Computed values

Q: What does r²SCAN+U+rVV10 give for Mg2 Mn1 O6 Sn1 (P6_3/mcm, #193)?
A: The magnetic moment is 0.00 μB per atom.

Q: What does r²SCAN+rVV10 give for O4 Ru1 (C2/c, #15)?
A: The magnetic moment is 0.00 μB per atom.

Q: What does r²SCAN give for C1 Mo1 Ta1 (P4/nmm, #129)?
A: The magnetic moment is 0.00 μB per atom.

Q: What does r²SCAN+rVV10 give for Pb2 S1 (P-3m1, #164)?
A: The magnetic moment is 0.00 μB per atom.

Q: What does r²SCAN give for Hf1 O3 Ra1 (Pm-3m, #221)?
A: The magnetic moment is 0.00 μB per atom.

Task: estimate the r²SCAN+rVV10 result for Hf3S5 (P-1).
Answer: magnetic moment 0.00 μB per atom

Q: What does r²SCAN+rVV10 give for HoGaBr6 (P-1) (remark: 4f moments left out)?
A: The magnetic moment is 0.00 μB per atom.

Q: What does r²SCAN give for F2 Pb1 (I4/mmm, #139)?
A: The magnetic moment is 0.00 μB per atom.

Q: What does r²SCAN+rVV10 give for As1 Ba2 F1 O4 (Pbcm, #57)?
A: The magnetic moment is 0.00 μB per atom.

Q: What does r²SCAN+U give for Fe1 Mo1 O6 Y2 (P2_1/c, #14)?
A: The magnetic moment is 0.20 μB per atom.

Task: estimate the r²SCAN+rVV10 result for Ba1 Ge1 O6 S1 (P-1, #2).
Answer: magnetic moment 0.00 μB per atom

Task: estimate the r²SCAN result for CaCoCrWSe6 (P3m1) (remark: the magnetic order is undecided).
Answer: magnetic moment 0.30 μB per atom

Task: estimate the r²SCAN+rVV10 result for La2 Ni2 Se5 (P2_1/m, #11).
Answer: magnetic moment 0.00 μB per atom

Task: estimate the r²SCAN+rVV10 result for Mn2 Se1 Te2 (C2/m, #12).
Answer: magnetic moment 0.06 μB per atom

Q: What does r²SCAN+rVV10 give for P1 Sc1 (F-43m, #216)?
A: The magnetic moment is 0.00 μB per atom.

Task: estimate the r²SCAN+U result for Ni2 O7 P2 (Fdd2, #43).
Answer: magnetic moment 0.00 μB per atom

Q: What does r²SCAN+U give for orthorhombic FeAlO3?
A: The magnetic moment is 0.00 μB per atom.
Measurements on it find a saturation moment per atom of 0.08 μB (orthorhombic, powder, approximate, spontaneous magnetization per Fe).

Q: What does r²SCAN give for Tl2SnCl6 (Fm-3m)?
A: The magnetic moment is 0.00 μB per atom.

Q: What does r²SCAN give for Pt1 Ti2 W3 (P4/mmm, #123)?
A: The magnetic moment is 0.00 μB per atom.

Task: estimate the r²SCAN+rVV10 result for As4 Cr1 Mg5 (R3m, #160).
Answer: magnetic moment 0.14 μB per atom

Q: What does r²SCAN give for Fe3 Mo2 W2 (P6/mmm, #191)?
A: The magnetic moment is 0.00 μB per atom.

Task: estimate the r²SCAN+U+rVV10 result for Fe1 H1 Mn1 O3 (I4_1/a, #88).
Answer: magnetic moment 0.83 μB per atom

Task: estimate the r²SCAN+U result for Cd1 Cu2 Mg2 Ni1 O16 V4 (C2/m, #12).
Answer: magnetic moment 0.00 μB per atom

Task: estimate the r²SCAN result for SiI4 (I-42m).
Answer: magnetic moment 0.00 μB per atom